Calculated properties

1. rutile zinc difluoride [P4<sub>2</sub>/mnm], -0.8% [100] uniaxial strain: HSE06@PBE calculated electronic band gap 6.06 eV; vs experiment: unstrained ZnF2 (P42/mnm): band gap 7.0 eV
2. HfSnS4 [P3m1], -1% biaxial strain in the (0001) plane: GW (G0W0@LDA) calculated minimum vertical band gap 2.693 eV
3. A-type praseodymium sesquioxide, under biaxial strain of +1% in the (10-10) plane: MACE-MPA-0 (machine-learned potential) strain-induced change in total energy 1.114 meV atom⁻¹, mean biaxial stress (tension positive) 1.095 GPa
4. Co<sub>2</sub>NiFe [I4/mmm]: DFT-PBEsol N(E) within ~0.2 eV of E<sub>F</sub> 0.978 states/eV per atom, mean carrier speed at the Fermi energy 3.105 10⁵ m/s, spin polarization ratio near the Fermi energy -63.87 %, largest local spin magnetic moment μ<sub>spin</sub> 2.507 Bohr magnetons
5. Sr<sub>3</sub>Nb<sub>2</sub>S<sub>7</sub> [C2/m], P = 2 GPa: DFT-r2SCAN (remark: doubtful) N(E) within ~0.4 eV of E<sub>F</sub> 0.260 states/eV per atom
6. orthorhombic InGaAl₄As₆ [C222, No. 21], biaxially strained by +1.2% in the (001) plane: DFT (LDA) directionally averaged hole effective mass (harmonic mean) 0.155 mₑ
7. rock-salt NaCl, +3% [111] uniaxial strain: HSE06@PBE calculated minimum vertical band gap 6.379 eV; vs experiment: unstrained NaCl (Fm-3m): band gap 8.8 eV (single crystal, approximate, from Wannier-Mott exciton series limit)
8. MnCoB4 [Pmm2], +1.2% biaxial strain in the (001) plane: DFT-PBEsol longest Mn–neighbour distance in the first coordination sphere 2.113 Å, lattice strain perpendicular to the (001) planes -0.360 %
9. ordered Hf<sub>0.2</sub>Zr<sub>0.8</sub>N [R-3m], under biaxial strain of -2% in the (0001) plane: PET-OMat-S (machine-learned potential) strain-induced change in total energy 12.23 meV atom⁻¹, mean biaxial stress (tension positive) -8.407 GPa
10. ordered Ta<sub>0.5</sub>Nb<sub>0.5</sub>C [P-3m1], with the lattice vectors of TaMoC<sub>2</sub>: DFT-r2SCAN lowest zone-centre optic mode frequency (negative when imaginary) -34.69 cm^-1
11. layered LiNiO2 [R-3m]: DFT-PBEsol mean atomic volume 8.3 Å³/atom
12. MoSeTe [P63mc], +1% biaxial strain in the (0001) plane, other dimensions held: PET-OMat-S+D3(BJ) (machine-learned potential) strain-induced change in total energy 2.652 meV atom⁻¹, mean biaxial stress (tension positive) 1.922 GPa